Calculated properties

Task: estimate the DFT (LDA) result for SnYZn2N (P4/mmm, No. 123).
Answer: average DOS within approximately ±0.2 eV of the Fermi level 0.160 states/eV per atom

Q: What does MACE-MPA-0 (machine-learned potential) give for KLaSi2O6 (Fm-3m)?
A: The average volume per atom is 10.0 Å3/atom.

Task: estimate the DFT-HSE06 result for Hf2MoNi (P4/mmm).
Answer: average volume per atom 17.2 Å3/atom

Task: estimate the DFT-r2SCAN result for Fr2Ag5AuS4 (C2/m).
Answer: calculated bandgap 2.30 eV

Q: What does r2SCAN+rVV10 give for PbO (Pnma) (-3% biaxial strain in the (100) plane, other dimensions held)?
A: The avg. NN distance r_NN is 2.222 Å and the minimum distance from Pb to its nearest neighbors is 2.222 Å.

Q: What does SevenNet-l3i5 (machine-learned potential) give for Fe2W (Fd-3m, No. 227) (remark: without LO-TO splitting)?
A: The maximum zone-center phonon frequency (no LO-TO splitting) is 343 cm^-1.

Q: What does DFT-PBEsol give for AlCdPSe (R3m, No. 160)?
A: The formation energy per atom is -0.52 eV atom⁻¹.

Q: What does WC give for CsBeAs (P63/mmc)?
A: The orientationally averaged effective hole mass (harmonic average) is 0.324 m0, the G_VRH is 29.08 GPa, the aggregate Young's modulus Y (VRH) is 70.01 GPa, the total-energy difference E − E_C2/m is 92.14 meV/atom and the Poisson's ratio ν_H in the Hill approximation is 0.204.